DFT results

GGA-PBEsol predicts that the (11-20) facet of CdInPS (No. 160) (d_slab = 8.3 Å) has an electron affinity of 4.12 eV.

r2SCAN+SOC gives a bismuth substitutional on gallium in rock-salt gallium telluride (No. 225) (substitution level 1/27) (remark: doubtful) a density of states within about 0.4 eV of the Fermi level of 0.465 states/eV per atom.

r²SCAN gives BaMgAu2Al2 (No. 164) a density of states within about 0.4 eV of the Fermi level of 0.396 states/eV per atom.

MACE-MPA-0 (machine-learned potential) predicts that a neutral Zn-on-Te antisite (site 2 of 4) in HgZn5Te6 (R3) (24-atom cell, from the pure elements) has a formation energy of 2.77 eV.